Simulation summary

4H-silicon carbide [P63mc], complex of an aluminum substitutional on silicon and a chlorine substitutional on carbon (Al_Si–Cl_C), 4H polytype, charge -1, spin 1/2, on the hexagonal site of C and the quasi-cubic site of Si, about C1 symmetry, nucleus: C with 4 Si at 1.83 to 1.90 Å, 1.83 Å from the atom with the most spin by r²SCAN on HSE06 geometries (remark: in a test radical the isotropic part was over 25% off the all-electron value) → isotropic ¹³C hyperfine coupling a 30.1 MHz, axial ¹³C hyperfine coupling b (A∥ = a + 2b) 2.28 MHz
diamond (carbon), complex of aluminum on a lattice site and beryllium on a lattice site (Al_C–Be_C), charge 0, spin 1/2, about Cs symmetry, nucleus: C with 3 C at 1.51 to 1.58 Å, 1 Be at 1.64 Å and 1 Al at 2.17 Å, 4.11 Å from the atom with the most spin by HSE06 → isotropic ¹³C hyperfine coupling a 9.25 MHz, axial ¹³C hyperfine coupling b (A∥ = a + 2b) 4.12 MHz, net spin on the atom (in its Voronoi cell) 0.030 electrons, net s spin on the atom (in its PAW sphere) 0.002 electrons, net p spin on the atom (in its PAW sphere) 0.022 electrons